When an O atom (bonded to 3 In and 1 Ga; 3.15 Å from the defect) at an O vacancy holding two H (charge 0; as two H on metals; the missing O was bonded to 1 In and 2 Ga; nearest metals Ga at 2.0 Å, Ga at 2.0 Å, In at 2.4 Å, Zn at 2.9 Å and Zn at 3.0 Å) in amorphous InGaZnO4 is calculated with r2SCAN meta-GGA (remark: not checked against measurements; a learned potential made the glass; with the core hole its sign may differ), the O 1s binding energy shift in the initial-state approximation, relative to the O mean in the pristine film is 0.21 eV and the O 1s binding energy shift in the initial-state approximation, relative to the same atom without the defect is 0.58 eV.